First-principles data

compound & case & functional & remark & result \\
\hline
gaseous MgCl(OH) & name: chloro(hydroxo)magnesium & ωB97X-D3(BJ) & - & net Hirshfeld charge on the Mg atom 0.74 e; net Hirshfeld charge on the Cl atom -0.36 e; Hirshfeld charge on the hydroxyl group -0.38 e \\
Al/Sc-terminated Al$_3$Sc(111) with adsorbed AlH$_2$ & - & r2SCAN+rVV10//rev-vdW-DF2 & the same calculation in rev-vdW-DF2 missed its lab check; some starts fell apart, so it may be short-lived & E$_f$ relative to Al(s) and H$_2$(g) -0.47 eV \\
decomposition of surface-bound CH$_3$NH$_2$ to surface-bound CH$_3$NH and hydrogen adatom on Cu(111) & - & r2SCAN+rVV10//rev-vdW-DF2 & the same calculation in rev-vdW-DF2 missed its lab check & forward activation barrier from the adsorbed reactant 1.59 eV; transition-state level on the energy profile, with the gas-phase reactant as zero 0.58 eV \\
hydroxylated alpha-Al$_2$O$_3$ (0001) surface with 15.3 bridging OH groups per square nanometre & reaction (O)2Al(OiPr)* + H2O → (O)2Al(OH)* + iPrOH (co-reactant's ligand exchange; following O-H* + AlMe2(OiPr) → O-AlMe(OiPr)* + CH4 and then O-H* + O-AlMe(OiPr)* → (O)2Al(OiPr)* + CH4; the grafted Al is bonded to one Al, two O and one OH of the surface), 1.37 nm² cell & transition-state theory on r2SCAN+rVV10 & this method missed its lab check on barriers; the products lie above the transition state & lg(k/s⁻¹), adsorbed state → TS, at 300 °C 8.6; lg(k/s⁻¹), adsorbed state → TS, at 400 °C 9.3 \\
Ni substituting for one Si atom at a depth of 0.4 Å in Si-terminated NbSi$_2$(10$\bar{1}$2) & Ni relaxes off the site & BEEF-vdW on rescaled rev-vdW-DF2 geometries & the same calculation in rev-vdW-DF2 missed its lab check on pure metals & substitutional incorporation energy of Ni from its ferromagnetic elemental solid, with the displaced Si placed in solid Si 1.11 eV; E$_{segr}$ from a like site at 4.1 Å depth to this site (negative if exothermic) -0.20 eV \\
a-SiO$_2$ surface, OH coverage 4.1 nm⁻² & etch step (*O)3SiF + HCl(g) → (*O)2SiClF + *OH (HCl breaking the Si-O back bond), at a site where one Si atom starts bonded to F at 1.58, O at 1.60, O at 1.61, O at 1.63 Å, 1.45 nm² cell & HSE06-D3(BJ)//r2SCAN+rVV10 & r2SCAN+rVV10 missed its lab check on barriers; one patch of a glass that a learned potential made; one site of one small amorphous model; the reference surface relaxed to a lower form; the surface is metastable, as it has a lower form & intrinsic barrier from the adsorbed state 1.33 eV; E$_{TS}$ − E$_{separated}$ reactants 1.00 eV; reverse barrier 1.74 eV \\
Ir atom dissolved interstitially in amorphous Ni$_{60}$Nb$_{40}$ & relaxed from the largest voids, mean over sites & r2SCAN meta-GGA & this method missed its lab check; a learned potential made the glass; single hops understate the barrier to diffusion & smallest single-jump activation barrier 1.53 eV \\
gas-phase reaction LaEt3 → LaHEt2 + C2H4 & - & ωB97M(2)//PBE0-D3(BJ) & not checked against measurements; the saddle lies below the separated products & single-step enthalpy barrier at 298 K 83.3 kJ mol⁻¹ \\
gaseous SnEt2 & name: diethyltin & ωB97M-V//ωB97X-D3(BJ) & not checked against measurements & vertical ionization potential 7.71 eV; adiabatic ionization potential 7.37 eV; vertical electron affinity 0.71 eV; adiabatic electron affinity (AEA) 0.80 eV; anion vertical detachment energy 0.85 eV \\
ZnO & Cu on the Zn site paired with a vacant Zn site, charge -2, spin 1/2, about Cs symmetry, nucleus: Zn with 4 O at 1.95 to 1.98 Å, 3.23 Å from the atom with the most spin, mean of 2 alike & DD-PBE0 on HSE06 geometries & the isotropic part lacks core polarization & a$_{iso}$(⁶⁷Zn) -1.05 MHz; ⁶⁷Zn dipolar hyperfine coupling T (A∥ = a$_{iso}$ + 2T) 0.08 MHz \\
outward hopping of atomic N at the Mo(111) facet & 1.9 N atoms/nm², from its most stable site up to 2.15 Å deep to that on the surface & r2SCAN+rVV10 on rescaled rev-vdW-DF2 geometries & - & overall barrier height excluding zero-point energy 1.44 eV \\
isolated Rb⁰–Lu⁰ atom pair & lowest electronic state found, relative to the separate atoms & scalar-relativistic r2SCAN & not checked against measurements & interaction energy at a separation of 0.8 Å 545.0 eV; interaction energy at a separation of 0.9 Å 340.2 eV; interaction energy at a separation of 1 Å 218.0 eV; interaction energy at a separation of 1.1 Å 143.2 eV; interaction energy at a separation of 1.2 Å 95.32 eV; interaction energy at a separation of 1.3 Å 64.55 eV \\
amorphous InGaZnO4 of low density (4.75 g/cm³) & O atom (bonded to 2 In and 1 Ga; 3.62 Å from the defect) at an O vacancy (charge +2; the missing O was bonded to 3 In; nearest metals In at 2.2 Å, In at 2.3 Å, In at 2.6 Å, Ga at 3.3 Å and Zn at 3.7 Å) & r2SCAN meta-GGA & not checked against measurements; a learned potential made the glass; includes a lasting rearrangement of the glass; without the cell's charged background, about 0.2 eV higher per unit of positive charge; with the core hole its sign may differ & initial-state O 1s core-level shift (CLS) from the mean O binding energy in the defect-free film 0.36 eV; ΔE$_B$(O 1s, initial state) with respect to the same site in the defect-free cell 0.28 eV \\
gas-phase reaction CuCl(thf) → CuCl + THF & thf: tetrahydrofuran & PBE0-D3(BJ) & this method missed its lab check & BDE at 298 K 131.6 kJ mol⁻¹; molar reaction entropy Δ_rS_m at 298 K and 1 bar 139 J/(mol K) \\
an isolated pair of neutral Be and Ti atoms & lowest electronic state found, spin-unrestricted & scalar-relativistic r2SCAN & - & spin-squared expectation value ⟨S²⟩ at 0.07 Å 6.01; spin-squared expectation value ⟨S²⟩ at 0.1 Å 2.00; spin-squared expectation value ⟨S²⟩ at 0.125 Å 2.00; spin-squared expectation value ⟨S²⟩ at 0.15 Å 2.00; spin-squared expectation value ⟨S²⟩ at 0.2 Å 2.00; spin-squared expectation value ⟨S²⟩ at 0.25 Å 2.00 \\
gas-phase electron-impact dissociative ionization ZrOBr2 + e⁻ → O⁺ + ZrBr2 + 2e⁻ & - & ωB97M-V//ωB97X-D3(BJ) & not checked against measurements & thermochemical threshold at 0 K 21.35 eV \\